DFT results

- Cd2SSe (space group Cm, #8), Cm atomic arrangement with 56% mixed pairs: Stillinger-Weber (force field) energy relative to the Cm order with 44% unlike pairs -1.251 meV/atom